DFT results

* diffusion of the interstitial N along the Σ9 (221)[1-10] symmetric tilt grain boundary in CsCl-type NiAl: RPBE (remark: not checked against measurements) defect segregation energy with respect to bulk NiAl (negative = bound) -1.21 eV